With HISS, we obtain for In3As2Sb(110) (Cmc21) (13.0 Å film) (remark: doubtful: it includes the strain energy of another functional's geometry) an E_surf of 0.5 J m-2. Calculations on YNbSi (I4/mmm) with BEEF-vdW yield a N(E) within ~0.2 eV of EF of 1.130 states/eV per atom. With MACE-MPA-0 (machine-learned potential), we obtain for Co_Os in alpha-osmium tetraphosphide (P21/c) (1 in 6) an energy of substitution of 0.6 eV. With DFT-PBEsol, we obtain for Ta2RuCoSi2 (R-3m) a C33 of 281.4 GPa, a C44 of 99.45 GPa and a Hill-averaged Poisson ratio of 0.405. Calculations on Ag2V3S6Te(10-10) (P-62m) (4.7 Å film) with DFT-PBEsol yield a N(E) within ~0.2 eV of EF of 0.544 states/eV per atom. With PET-OMAD-S (machine-learned potential), we obtain for CaCu2Pd2Zn2 (Imm2) an E_form of -0.4 eV per atom. With DFT-HSE06, we obtain for Ca2CdSb2 (Pnma) an E_form of -0.9 eV per atom. Calculations on Y5RuCu4 (P4/mmm) with DFT-PBEsol yield a min. optical phonon freq. at Γ (imag. as negative) of 45.58 1/cm.